{"formula": "a-InGaZnO4 at a low density of 4.75 g/cm³", "case": "O atom (bonded to 2 In and 1 Ga; 3.88 Å from the defect) at an O vacancy holding one H (charge +1; as H on metal; the missing O was bonded to 2 In and 1 Ga; nearest metals Ga at 1.9 Å, In at 2.4 Å, In at 2.9 Å, Zn at 3.3 Å and Zn at 4.0 Å)", "xc": "LAK on r2SCAN geometries", "remark": "such values missed their lab check; a learned potential made the glass", "quadrupole coupling C_Q of ¹⁷O [MHz]": 2.97}